low-density a-InGaZnO$_4$ model with ρ = 5.53 g·cm⁻³, O atom (neighbours Ga at 1.87 Å (which has 5 O), In at 2.06 Å (5 O), In at 2.22 Å (5 O); 2.8 Å from the defect) at an O vacancy holding two H (charge 0; as two H on metals; the missing O was bonded to 1 In and 2 Ga; nearest metals Ga at 1.6 Å, In at 2.2 Å, Ga at 2.5 Å, Zn at 2.9 Å and Ga at 3.6 Å) by r2SCAN ΔSCF (remark: not checked against measurements; a learned potential made the glass) → oxygen 1s core-level binding energy minus its mean value in the film without defects -0.44 eV
bare (110) face of GaAs, O atom (in O2; bonded to O, and to As and Ga of the surface) of reacted O3 (split into O2 (on As and Ga) and O (on Ga)), coverage 0.74 per nm² by HSE06 ΔSCF on r2SCAN+rVV10 geometries (remark: not checked against measurements; other products may be lower; less sure, as electrons probably drifted into a level that the hole pulls down) → core-level O 1s binding-energy shift (relative to O bonded to 2 O in gaseous O3) -9.78 eV
a-In$_2$O$_3$, O atom (neighbours In at 2.05 Å (which has 5 O), In at 2.09 Å (5 O), In at 2.17 Å (5 O); 2.78 Å from the defect) at an O vacancy (charge +2; the missing O was bonded to 4 In; nearest metals In at 2.1 Å, In at 2.2 Å, In at 2.9 Å, In at 3.0 Å and In at 3.9 Å) by HSE06 ΔSCF on r2SCAN geometries (remark: not checked against measurements; a learned potential made the glass; without the cell's charged background, about 0.2 eV higher per unit of positive charge) → oxygen 1s core-level binding energy minus its mean value in the film without defects 0.57 eV
α-cristobalite SiO2(101) with 4.9 single silanols per nm², O atom (in C6H19AlHfN3O2; bonded to H and Al; accepting an H bond from O) of the adsorbed product of the step Al-O-H* + Hf(NMe2)4 → Al-O-Hf(NMe2)3* + HNMe2 (earlier: AlMe3 monomer binds at O-H and loses Me as CH4, then H2O replaces the grafted group's Me with OH, releasing CH4 (twice)), coverage 0.61 per nm² by r2SCAN ΔSCF on r2SCAN+rVV10 geometries (remark: not checked against measurements; the product may have lower forms) → XPS chemical shift of O 1s vs. O bonded to 2 H in H$_2$O(g) -1.97 eV, O 1s initial-state shift vs. O bound to 2 H in H$_2$O(g) 0.04 eV, final-state term of ΔBE(O 1s) vs. gas-phase H$_2$O (reference O bonded to 2 H) -2.01 eV
SiO2 on Si(001) under 1.5% biaxial tension, O atom (bonded to 1 H at 1.04 Å and 2 Si at 1.73 Å; bonded to the added H; 4.2 Å into the amorphous SiO2 from the interface) at interstitial H (charge +1; 4.7 Å into the amorphous SiO2 from the interface) in a stack by r2SCAN ΔSCF on HSE06 geometries (remark: atoms' shifts narrowly missed their lab check; one small model of the interface) → core-level shift (CLS) of O 1s from its mean binding energy inside the pristine (defect-free) amorphous SiO$_2$ 2.90 eV
amorphous phase of In-Ga-Zn-O with 1:1:4 cation stoichiometry, O atom (neighbours Zn at 1.95 Å (which has 4 O), Zn at 1.96 Å (5 O), In at 2.13 Å (5 O); 2.34 Å from the defect) at interstitial H (charge -1; as H on metal; nearest metals Zn at 1.7 Å, Zn at 1.8 Å, Zn at 2.2 Å, Zn at 2.7 Å and Zn at 2.9 Å) by r2SCAN ΔSCF (remark: not checked against measurements; a learned potential made the glass; usually not the lowest form at this charge; without the cell's charged background, about 0.2 eV higher per unit of positive charge) → oxygen 1s core-level binding energy minus its mean value in the film without defects -0.94 eV